compound & symmetry & theory & average volume per atom [Å³ per atom] \\
\hline
NaCa3SbTe5 & Cm, No. 8 & r2SCAN & 32 \\
NiGaSi & F-43m, No. 216 & r2SCAN & 14 \\